First-principles data

LaFe4Al8 [P1]; r2SCAN meta-GGA; formation energy: -0.3 eV/atom